r2SCAN meta-GGA run on PbPd₂Li (space group Fm-3m, no. 225) finished: mean Bader charge on lithium atoms = 0.86 e, mean Bader charge on palladium atoms = -0.57 e, mean Bader charge on lead atoms = 0.27 e
r2SCAN meta-GGA run on Sr₆AuC₂N₇ (space group P2₁2₁2, no. 18) finished: mean Bader charge on strontium atoms = 1.48 e, mean Bader charge on gold atoms = -0.25 e, mean Bader charge on carbon atoms = 1.58 e, mean Bader charge on nitrogen atoms = -1.69 e
r2SCAN+U run on Na2CuScF7 (space group Pnma) finished: mean Bader charge on sodium atoms = 0.91 e, mean Bader charge on copper atoms = 1.46 e, mean Bader charge on scandium atoms = 2.26 e, mean Bader charge on fluorine atoms = -0.79 e
r2SCAN meta-GGA run on CuNi₁₄Mg (space group Amm2, no. 38) finished: mean Bader charge on magnesium atoms = 1.59 e, mean Bader charge on nickel atoms = -0.10 e, mean Bader charge on copper atoms = -0.21 e
r2SCAN meta-GGA run on SmAsO4 (space group I41/a) finished: mean Bader charge on samarium atoms = 2.32 e, mean Bader charge on arsenic atoms = 2.87 e, mean Bader charge on oxygen atoms = -1.30 e
r2SCAN meta-GGA run on CuK₂CsF₆ (space group P2₁/c, no. 14) finished: mean Bader charge on cesium atoms = 0.93 e, mean Bader charge on potassium atoms = 0.90 e, mean Bader charge on copper atoms = 1.75 e, mean Bader charge on fluorine atoms = -0.74 e
r2SCAN+rVV10 run on Ag₂SrNaTe₄ (space group I4mm, no. 107) finished: mean Bader charge on sodium atoms = 0.87 e, mean Bader charge on silver atoms = 0.09 e, mean Bader charge on strontium atoms = 1.45 e, mean Bader charge on tellurium atoms = -0.62 e
r2SCAN+U+rVV10 run on Mn(H₂PO₄)₂·2H₂O (space group P2₁/c, no. 14) finished: mean Bader charge on manganese atoms = 1.63 e, mean Bader charge on hydrogen atoms = 0.66 e, mean Bader charge on phosphorus atoms = 3.88 e, mean Bader charge on oxygen atoms = -1.47 e